First-principles data

* clean ruthenium (0001) surface, ordered monolayer of the thiol C10H5F17S (R-SH → RS* + ½ H2, R = 1H,1H,2H,2H-perfluorodecyl): optB88-vdW on rev-vdW-DF2 geometries (remark: this kind of calculation missed its lab check) packing density with the lowest energy per molecule among 2.27, 2.65 and 3.17 2.65 molecules/nm²